[r2SCAN's bands fitted to HSE06's (with spin-orbit coupling)] AgScSe2 [P212121]: electronic band gap used (HSE06 hybrid functional, spin-orbit effects included) = 1.72 eV
[r2SCAN's bands fitted to HSE06's (with spin-orbit coupling)] Cd4ZnSe5 [R3m]: electronic band gap used (HSE06 hybrid functional, spin-orbit effects included) = 1.45 eV
[r2SCAN's bands fitted to HSE06's (with spin-orbit coupling)] Ga4Se3S [P6_3mc]: electronic band gap used (HSE06 hybrid functional, spin-orbit effects included) = 1.95 eV
[r2SCAN's bands fitted to HSE06's (with spin-orbit coupling)] Mg5Se4S [Cmc2_1], temperature: 900, bands: hse06, carriers: electrons, doping: 19: electronic band gap used (HSE06 hybrid functional, spin-orbit effects included) = 3.63 eV
[r2SCAN's bands fitted to HSE06's (with spin-orbit coupling)] melilite-type strontium magnesium disilicate: electronic band gap used (HSE06 hybrid functional, spin-orbit effects included) = 6.38 eV
[r2SCAN's bands fitted to HSE06's (with spin-orbit coupling)] Mg2TeSe [R3m]: electronic band gap used (HSE06 hybrid functional, spin-orbit effects included) = 2.32 eV
[r2SCAN's bands fitted to HSE06's (with spin-orbit coupling)] Cu2AlBSe4 [I-4]: electronic band gap used (HSE06 hybrid functional, spin-orbit effects included) = 2.58 eV
[r2SCAN's bands fitted to HSE06's (with spin-orbit coupling)] AuGaTeS [Cc]: electronic band gap used (HSE06 hybrid functional, spin-orbit effects included) = 1.98 eV
[r2SCAN's bands fitted to HSE06's (with spin-orbit coupling)] Cd2Si2BiAs3 [C2]: electronic band gap used (HSE06 hybrid functional, spin-orbit effects included) = 0.52 eV
[r2SCAN's bands fitted to HSE06's (with spin-orbit coupling)] CaB2C6 [Fmm2]: electronic band gap used (HSE06 hybrid functional, spin-orbit effects included) = 1.01 eV
[r2SCAN's bands fitted to HSE06's (with spin-orbit coupling)] wurtzite-derived Zn2PN3: electronic band gap used (HSE06 hybrid functional, spin-orbit effects included) = 4.17 eV
[r2SCAN's bands fitted to HSE06's (with spin-orbit coupling)] Cu2GaAlTe4 [I-4], temperature: 600, bands: hse06, carriers: electrons, doping: 19: electronic band gap used (HSE06 hybrid functional, spin-orbit effects included) = 1.39 eV
[r2SCAN's bands fitted to HSE06's (with spin-orbit coupling)] Ba2ZnSe3 [Pnma]: electronic band gap used (HSE06 hybrid functional, spin-orbit effects included) = 2.48 eV
[r2SCAN's bands fitted to HSE06's (with spin-orbit coupling)] copper aluminum ditelluride [I-42d]: electronic band gap used (HSE06 hybrid functional, spin-orbit effects included) = 2.02 eV
[r2SCAN's bands fitted to HSE06's (with spin-orbit coupling)] chalcopyrite silver indium telluride: electronic band gap used (HSE06 hybrid functional, spin-orbit effects included) = 0.78 eV
[r2SCAN's bands fitted to HSE06's (with spin-orbit coupling)] RuSi2 [Cmce]: electronic band gap used (HSE06 hybrid functional, spin-orbit effects included) = 1.13 eV